{"compound": "YBiHgO₄", "space_group": "C2/m", "method": "hybrid DFT (HSE06)", "theoretical energy gap [eV]": 3.07}
{"compound": "Na₄FeI₆F", "space_group": "F4̄3m", "method": "r2SCAN+U+rVV10", "theoretical energy gap [eV]": 1.00}